* amorphous SiOC (9 at.% C, no H, modeled as Si<sub>42</sub>C<sub>10</sub>O<sub>64</sub>), one triplet O2 molecule, at one cell's lowest site, centred 3.1 Å from the nearest atom of the undisturbed glass, closest contact O to O 3.02 Å, at rest: r2SCAN+rVV10 (remark: the glass is a bond-switching model; the search can miss sites where the gas takes an electron or reacts) rigid-host harmonic ω<sub>max</sub> of the guest 1640 cm-1, 2nd highest harmonic vibrational wavenumber of the guest in the rigid glass 110 cm-1, 3rd highest harmonic vibrational wavenumber of the guest in the rigid glass 80 cm-1, guest harm. vib. freq. (4th highest, glass fixed) 70 cm-1, guest harm. vib. freq. (5th highest, glass fixed) 60 cm-1, guest harm. vib. freq. (6th highest, glass fixed) 50 cm-1
* glassy SiO<sub>2</sub> of low density, one CO2 molecule, at one cell's bottleneck, in a ring of 9 Si and 9 O atoms, centred 2.83 Å from the nearest atom of the undisturbed glass, closest contact C to O 2.89 Å, at the transition state: r2SCAN+rVV10 (remark: the glass is a bond-switching model) guest harm. vib. freq. (7th highest, glass fixed) 90 cm-1, guest harm. vib. freq. (8th highest, glass fixed) 90 cm-1
* hydrogenated amorphous SiCN with 21 atomic percent hydrogen (simulated as Si<sub>46</sub>N<sub>32</sub>C<sub>26</sub>H<sub>28</sub>), one H2O molecule, at one cell's lowest site, centred 1.9 Å from the nearest atom of the undisturbed glass, closest contact H to H 1.59 Å, at rest: r2SCAN+rVV10 (remark: the glass is a bond-switching model; for the intact gas, which may also react with the glass) rigid-host harmonic ω<sub>max</sub> of the guest 3670 cm-1, 2nd highest harmonic vibrational wavenumber of the guest in the rigid glass 3580 cm-1, 3rd highest harmonic vibrational wavenumber of the guest in the rigid glass 1610 cm-1, guest harm. vib. freq. (4th highest, glass fixed) 550 cm-1, guest harm. vib. freq. (5th highest, glass fixed) 460 cm-1, guest harm. vib. freq. (6th highest, glass fixed) 330 cm-1